Calculated properties

* hexagonal SnClI3 [P6_3mc, no. 186]: GW (G0W0@r²SCAN) computed direct gap E_g,dir 4.110 eV